First-principles data

Ba2MnCo3Sb4 (C222) was studied in PBEsol+SOC, where its N(E) within ~0.4 eV of E_F equals 0.912 states/eV per atom, its highest spin moment of any atom equals 3.102 Bohr magnetons and its largest orbital moment magnitude on any atom equals 0.063 Bohr magnetons. Pt3Ir6ZrHf2 (C2/m) was studied in AM05, where its N(E) within ~0.4 eV of E_F equals 0.506 states/eV per atom. B2 PtSc (Pm-3m) was studied in LDA, where its N(E) within ~0.4 eV of E_F equals 0.644 states/eV per atom. Within HSE06, Rh4VTa3 (I4/mmm) is found to have a N(E) within ~0.4 eV of E_F of 0.675 states/eV per atom, a highest Gamma-point phonon wavenumber of the calculated cell of 236.0 cm^-1 and a ΔE_mix vs. P4/mmm VRh and P4/mmm TaRh of -0.178 meV per atom. PbGaHf4As6 (I-42m) was studied in LDA, where its N(E) within ~0.4 eV of E_F equals 0.388 states/eV per atom. Within WC, Cr10WRe (C2/m) (remark: doubtful: the run may have ended in a false, metastable or unconverged electronic or spin state) is found to have a N(E) within ~0.4 eV of E_F of 1.007 states/eV per atom and a highest spin moment of any atom of 0.000 Bohr magnetons. HfTaPdSi2 (Cm) was studied in rSCAN, where its N(E) within ~0.4 eV of E_F equals 0.319 states/eV per atom. Within HSE06, Ga3Zr5HfN3 (Cm) is found to have a N(E) within ~0.4 eV of E_F of 0.308 states/eV per atom. Within r2SCAN+SOC, Au4Ru4MoTa3 (Imm2) is found to have a N(E) within ~0.4 eV of E_F of 0.550 states/eV per atom. Au4CaBaSi4 (Cmmm) was studied in LDA, where its N(E) within ~0.4 eV of E_F equals 0.348 states/eV per atom. A15 Ti3Ir (Pm-3n) was studied in HSE06, where its N(E) within ~0.4 eV of E_F equals 0.883 states/eV per atom. Within HSE06, InNiCoHf (I-4m2) is found to have a N(E) within ~0.4 eV of E_F of 0.142 states/eV per atom, a spin polarization near the Fermi level of 81.74 % and a highest spin moment of any atom of 1.774 Bohr magnetons.